{"compound": "alpha-Ti", "method": "DFT-LDA", "density of states within about 0.2 eV of the Fermi level [states/eV per atom]": 1.061, "mean Fermi velocity [10⁵ m/s]": 2.743, "energy relative to the bcc structure [meV/atom]": -89.63}